First-principles data

We ran DFT (LDA) on Cu2 In2 S1 Se3 (No. 5) and found that its formation energy is -0.45 eV/atom.
We ran DFT-PBEsol on WMo2Si6 (C222) (+1.6% uniaxial strain along [010]) and found that its d_max from Mo to its first coordination shell is 2.678 Å and its average transverse strain is -0.297 %.
We ran DFT-PBE on S6 Sn3 Te2 Zr1 (No. 8) (under biaxial strain of +2.4% in the (001) plane) and found that its density of states N(E) averaged over approximately EF ± 0.4 eV is 0.230 states/eV per atom and its average of the two in-plane principal stresses (tension taken as positive) is 0.858 GPa.
We ran SevenNet-l3i5 (machine-learned potential) on Ba1 O3 Ta1 (No. 221) and found that its longitudinal sound speed in the polycrystalline material is 5.763 km s⁻¹, its transverse wave speed cT in a polycrystalline solid is 3.001 km s⁻¹ and its Debye temperature from elastic constants is 413.9 K.
When C2 Nb1 Zr1 (No. 166) is calculated with DFT-PBEsol, the formation energy is -0.83 eV/atom.
We ran rev-vdW-DF2 on C1 O1 Pb1 Ti1 (No. 156) and found that its formation energy is -0.58 eV/atom.
We ran DFT-PBEsol on fcc elemental iron (remark: not the ground state; doubtful) and found that its longitudinal sound speed in the polycrystalline material is 7.790 km s⁻¹, its transverse wave speed cT in a polycrystalline solid is 4.537 km s⁻¹ and its Debye temperature from elastic constants is 697.9 K. In experiments on Fe (Im-3m), the longitudinal speed of sound is 5900 m/s (typical value), the transverse speed of sound is 3.23 km/s (polycrystal, 293 K) and the Debye temperature is 457 K (calorimetric, from low-temperature heat capacity).
We ran PET-OMat-S (machine-learned potential) on iron thioindate (FeIn2S4) (No. 227) (ε_[001] = +3.6%, uniaxial) and found that its atomic volume is 22.0 Å^3/atom.